Computed values

Crystal	Case	Method	Remark	ΔG°(25 °C) [kJ/mol]
aqueous conversion of [In(C10H13N2O8)(H2O)] (capped trigonal prismatic, singlet, ligand bound by 2 amine N and 4 carboxyl O, protonated at carboxyl O) to [In(C10H13N2O8)(H2O)2] (capped octahedral, singlet, ligand bound by 2 amine N and 3 carboxyl O, protonated at carboxyl O)	balanced by liquid water; ligand, in any protonation state: ethylenediaminetetraacetate	ωB97M-V/SMD//B3LYP-D4 with no outer waters	not checked against measurements	14.9
aqueous conversion of [Fe(C4H4O6)(OH)(H2O)3]⁻ (distorted trigonal bipyramidal, quintet, ligand bound by 1 carboxyl O, protonated at alcohol O ×2) to [Fe(C4H4O6)(OH)(H2O)2]⁻ (octahedral, quintet, ligand bound by 2 alcohol OH and 1 carboxyl O, protonated at coordinated alcohol O ×2)	balanced by liquid water; ligand, in any protonation state: L-tartrate	PBE0-D3(BJ)/SMD//B3LYP-D4 with no outer waters	not checked against measurements	6.4
aqueous conversion of [CeF4(OH)(H2O)2]⁻ (pentagonal bipyramidal, singlet) to [CeF4(OH)(H2O)]⁻ (octahedral, singlet)	balanced with H2O(l)	PBE0-D3(BJ)/SMD//B3LYP-D4 with no outer waters	not checked against measurements	-20.2
aqueous conversion of [Cu(HO2)(H2O2)(O2)(H2O)] (square planar, triplet, ligand bound by 2 O and 1 OH, protonated at O ×2 and coordinated O) to [Cu(HO2)(H2O2)(O2)(H2O)] (square pyramidal, singlet, ligand bound by 3 O and 1 OH, protonated at O ×2 and coordinated O)	ligand, in any protonation state: peroxide	LC-ωPBE-D3(BJ)/SMD//B3LYP-D4 with no outer waters	not checked against measurements; a ligand is largely a radical, so the oxidation state is only formal	39.1